Simulation summary

When gaseous Ga(OMe)2 (name: dimethoxogallium) is calculated with CCSD(T)//ωB97X-D3(BJ) (remark: not checked against measurements), the first vertical ionization energy is 8.24 eV, the adiabatic ionisation energy is 7.35 eV, the vertical first electron affinity is 1.68 eV, the AEA is 2.24 eV and the anion vertical electron detachment energy (VEDE) is 2.72 eV.
When gaseous VCl (name: vanadium monochloride) is calculated with B2GP-PLYP-D3(BJ)//ωB97X-D3(BJ) (remark: not checked against measurements; not a one-electron transition, so may not be a spectrum's first strong band), the first vertical ionization energy is 7.44 eV.
We ran B2GP-PLYP-D3(BJ)//ωB97X-D3(BJ) on gaseous SnF2(NH2) (name: amidodifluorotin) (remark: not checked against measurements) and found that its first vertical ionization energy is 9.57 eV, its vertical first electron affinity is 2.60 eV, its AEA is 3.24 eV and its anion vertical electron detachment energy (VEDE) is 3.81 eV.
When gaseous SiMe3(dmp) (name: (3-dimethylaminopropyl)trimethylsilane) is calculated with B2GP-PLYP-D3(BJ)//ωB97X-D3(BJ) (remark: not checked against measurements), the first vertical ionization energy is 8.17 eV and the adiabatic ionization energy (AIE) including structural rearrangement of the cation is 7.17 eV.
We ran PBE0-D3(BJ)//ωB97X-D3(BJ) on gaseous GeH3(OtBu) (name: (tert-butoxy)germane) (remark: not checked against measurements) and found that its first vertical ionization energy is 9.40 eV and its adiabatic ionisation energy is 8.88 eV.
We ran ωB97M-V//ωB97X-D3(BJ) on gaseous Rh(hfac)(C2H4) (name: (ethylene)(hexafluoroacetylacetonato)rhodium) (remark: not checked against measurements) and found that its first vertical ionization energy is 8.10 eV, its adiabatic ionisation energy is 7.90 eV, its vertical first electron affinity is 1.21 eV, its AEA is 1.82 eV and its anion vertical electron detachment energy (VEDE) is 2.28 eV.
When gaseous Al(hfac) (name: (hexafluoroacetylacetonato)aluminium) is calculated with PBE0-D3(BJ)//ωB97X-D3(BJ) (remark: not checked against measurements), the first vertical ionization energy is 8.28 eV, the adiabatic ionisation energy is 7.68 eV, the vertical first electron affinity is 1.79 eV, the AEA is 2.34 eV and the anion vertical electron detachment energy (VEDE) is 2.85 eV.
When gaseous SiH2Cl2 (name: dichlorosilane (DCS)) is calculated with B2GP-PLYP-D3(BJ)//ωB97X-D3(BJ), the first vertical ionization energy is 11.58 eV, the adiabatic ionisation energy is 11.22 eV and the AEA is 0.24 eV.
When gaseous ZrOCl (name: chlorooxozirconium) is calculated with B2GP-PLYP-D3(BJ)//ωB97X-D3(BJ) (remark: not checked against measurements), the first vertical ionization energy is 7.18 eV, the adiabatic ionisation energy is 7.16 eV, the vertical first electron affinity is 1.45 eV, the AEA is 1.46 eV and the anion vertical electron detachment energy (VEDE) is 1.49 eV.
When gaseous TeO2Br (name: bromodioxotellurium) is calculated with B2GP-PLYP-D3(BJ)//ωB97X-D3(BJ) (remark: not checked against measurements), the first vertical ionization energy is 10.98 eV, the adiabatic ionization energy (AIE) including structural rearrangement of the cation is 9.48 eV, the vertical first electron affinity is 4.15 eV, the AEA is 4.50 eV and the anion vertical electron detachment energy (VEDE) is 4.71 eV.
When gaseous Si(OH)3 (name: trihydroxosilicon) is calculated with ωB97M-V//ωB97X-D3(BJ) (remark: not checked against measurements), the first vertical ionization energy is 8.08 eV, the adiabatic ionisation energy is 6.60 eV, the vertical first electron affinity is 0.72 eV, the AEA is 1.44 eV and the anion vertical electron detachment energy (VEDE) is 2.25 eV.
When gaseous GeH3Ph (name: phenylgermane) is calculated with PBE0-D3(BJ)//ωB97X-D3(BJ) (remark: not checked against measurements), the first vertical ionization energy is 9.06 eV and the adiabatic ionisation energy is 8.85 eV.
We ran B2GP-PLYP-D3(BJ)//ωB97X-D3(BJ) on gaseous C6H5F (name: fluorobenzene) and found that its first vertical ionization energy is 9.33 eV and its adiabatic ionisation energy is 9.10 eV.
We ran B2GP-PLYP-D3(BJ)//ωB97X-D3(BJ) on gaseous BCl2(O2CH) (name: dichloro(formato)borane) (remark: not checked against measurements) and found that its first vertical ionization energy is 11.67 eV, its adiabatic ionisation energy is 10.64 eV, its AEA is 0.71 eV and its anion vertical electron detachment energy (VEDE) is 2.63 eV.
We ran r²SCAN-D4//ωB97X-D3(BJ) on gaseous Sn(vinyl) (name: vinyltin) (remark: not checked against measurements) and found that its first vertical ionization energy is 6.85 eV, its adiabatic ionisation energy is 6.81 eV, its vertical first electron affinity is 1.17 eV, its AEA is 1.23 eV and its anion vertical electron detachment energy (VEDE) is 1.23 eV.
When gaseous NiCp(allyl) (name: (allyl)(cyclopentadienyl)nickel) is calculated with ωB97M-V//ωB97X-D3(BJ) (remark: not checked against measurements; the double hybrid and the other functionals disagree), the first vertical ionization energy is 6.94 eV and the anion vertical electron detachment energy (VEDE) is 1.12 eV.